DFT results

Compound	Space group	Method	Calculated lowest direct band-to-band transition energy minus band gap in DD-RSH-CAM [eV]
In<sub>2</sub>BeTe<sub>4</sub>	I-4	DD-RSH-CAM with spin-orbit coupling	0.00
CaSrP<sub>2</sub>	P-62m	DD-RSH-CAM with spin-orbit coupling	0.82
HfY<sub>2</sub>O<sub>5</sub>	Cmcm	DD-RSH-CAM with spin-orbit coupling	0.12
half-Heusler AlLiSi	-	DD-RSH-CAM	1.79